Computed values

Calculations on an O atom (in O4Ru; bonded to Ru) of reacted RuO4 (inserted into a surface bond) on Ge(100)-(2×1), with one Cl on each dimer atom (coverage 0.78 per nm²) with r²SCAN+rVV10 (remark: other products may be lower) yield an internuclear distance of the oxygen-ruthenium bond of 1.63 angstrom and a perpendicular height above the outermost heavy atom of the adsorbate-free substrate of 0.7 angstrom.